DFT results

| Compound | Space group | Case | Method | Remark | Result |
|---|---|---|---|---|---|
| HfCoSi3(100) | Cmmm | 5.7 Å slab | SevenNet-l3i5 (machine-learned potential) | - | surface energy 1.6 J/m² |
| Ag7Al | P-1 | - | HSE06 | - | near-Fermi-level density of states (DOS, window half-width ≈ 0.4 eV) 0.236 states/eV per atom |
| HgZn7S6Se2 | P3m1 | neutral V_Zn center (site 6 of 7), 48-atom host supercell, chemical potentials taken from the elemental phases | mBEEF | doubtful: it includes the strain energy of another functional's geometry | formation energy 3.8 eV |
| stannite-type Cu2HgSiTe4 | - | Zn_Hg center, 1 out of 5 | rev-vdW-DF2 | - | theoretical electronic gap between occupied and empty levels 0.062 eV |
| MgCdZn4O6 | - | (100)-cut slab, ~13 Å thick ({001} of the parent tetragonal lattice) | r²SCAN | - | electron affinity (EA) 4.3 eV |
| MgSiPAs(010) | Cc | 12.4 Å slab | r²SCAN | - | E_vac − E_VBM 5.5 eV |
| CaRhBi2(100) | P4/nmm | 9.0 Å slab | OFR2 | - | near-Fermi-level density of states (DOS, window half-width ≈ 0.2 eV) 0.336 states/eV per atom |
| Rh3Sn4 | R-3m | Ag substituting for Rh (next to 2 Rh and 6 Sn), 1 in 12 | HSE12s | - | near-Fermi-level density of states (DOS, window half-width ≈ 0.4 eV) 0.317 states/eV per atom |
| NaRaIrH6 | F-43m | - | PBEsol | without LO-TO splitting | ω_max(Γ) 2009 cm^-1 |
| Sc4BiSb2 | I-42d | Ge substituting for Sb, 1 in 8 | optB88-vdW | doubtful: it includes the strain energy of another functional's geometry | substitution energy 0.3 eV |
| ZrPt6Cu | P4/mmm | neutral Pt-on-Zr antisite, 32-atom cell | r²SCAN | - | mean radial displacement of the defect's first coordination shell (positive outward) -0.012 Å; displacement d_max of the most displaced host atom 0.023 Å |
| Rb2I2Cl11F | Cm | far pair | PBE0 | doubtful: the cells may differ in a second way, such as a distortion that only some of them made, so their differences needn't come from the stated change | theoretical widest gap in the density of states around E_F 3.565 eV; theoretical electronic gap between occupied and empty levels 3.565 eV |
| Ti2Sn3Se10 | P-1 | Bi_Se center (site 2 of 5), 1 out of 20 | rVV10 | - | substitution energy 0.1 eV |
| BaNbRhAs2(100) | I-4m2 | 12.2 Å slab | r2SCAN+SOC | - | work function φ 3.9 eV |
| MgCrO4 | C2/m | neutral V_Mg center (site 2 of 2), 24-atom host supercell, chemical potentials taken from the elemental phases | r²SCAN | - | formation energy 9.8 eV |
| Ga6P2As3Sb | Pmm2 | neutral Sb_P center, 24-atom host supercell, chemical potentials taken from the elemental phases | PBEsol | - | formation energy 0.8 eV |
| Ge4Si3 | Imm2 | As_Si center (site 2 of 6), 16.7% As doping | r²SCAN | - | lattice parameter a 3.983 Å; unit cell dimension b 3.983 Å; lattice parameter c 38.69 Å; ⟨d_NN⟩ (dopant site, 4-fold coordination) 2.464 Å; ΔV_atom/V_atom 1.721 % |
| Zr2Se3Te | - | atomically thin sheet | HSE06 | - | E_vac − E_VBM 5.5 eV |
| In8PAs6Sb | Cm | Ti_In center (site 8 of 8), 1 out of 16 | r²SCAN | - | cell spin magnetic moment 0.926 μB; highest spin moment of any atom 0.785 μB |
| InGa3P3Sb | P3m1 | (11-20) surface, 8.1 Å film | HSE06 | - | E_vac − E_VBM 5.4 eV |
| Hf5In2 | C2/m | - | PBEsol | without LO-TO splitting | ω_max(Γ) 161 cm^-1 |
| SrNiGa3(100) | I4mm | 6.4 Å slab | r²SCAN | - | work function φ 3.7 eV |
| Sn2Ge4TeS5 | Pm | - | PBEsol | - | energy relative to the composition-weighted average of SnGe2Te3 and SnGe2S3 in their P21/m forms 25.12 meV atom⁻¹ |
| Nb3AlC2N2 | P3m1 | neutral V_C center (site 1 of 2), 32-atom host supercell | r²SCAN | - | mean radial displacement of the defect's first coordination shell (positive outward) -0.152 Å; displacement d_max of the most displaced host atom 0.231 Å |
| Ni3Si | Pm-3m | Rh substituting for Si, 1 in 8 | HSE06 | - | near-Fermi-level density of states (DOS, window half-width ≈ 0.4 eV) 0.537 states/eV per atom |
| GdH3 | P-3c1 | neutral H vacancy (5-fold site), 24-atom cell, Gd-rich | PET-OMat-S (machine-learned potential) | - | formation energy -0.2 eV |
| L12 TiIr3 | Pm-3m | Y substituting for Ti, 1 in 8 | PBEsol+DMFT | - | maximum dynamically screened moment of a d shell in the paramagnetic state 0.064 μB; largest unscreened (instantaneous) d-shell local moment 1.566 μB |
| PbSe2 | I4/mcm | Ti_Pb center, 1 out of 8 | mBJ | - | theoretical widest gap in the density of states around E_F 0.372 eV; theoretical electronic gap between occupied and empty levels 0.000 eV |
| Ba2Fe2OSe2F2 | I4/mmm | neutral V_F center, 36-atom host supercell, chemical potentials taken from the elemental phases | HSE06 | doubtful: it includes the strain energy of another functional's geometry | formation energy 5.8 eV |
| Pt2Si3 | P6_3/mmc | Ge_Pt center, 1 out of 12 | HSE06 | doubtful | substitution energy 2.8 eV |
| ZrNi2Si2 | I4/mmm | Cr substituting for Zr, 1 in 5 | r2SCAN+rVV10 | - | near-Fermi-level density of states (DOS, window half-width ≈ 0.4 eV) 0.558 states/eV per atom; near-E_F spin polarization 3.25 %; cell spin magnetic moment 2.398 μB; highest spin moment of any atom 3.505 μB |
| NbVMo2 | Fm-3m | neutral v_Nb center, 32-atom host supercell, chemical potentials taken from the elemental phases | PBEsol | - | formation energy 3.8 eV |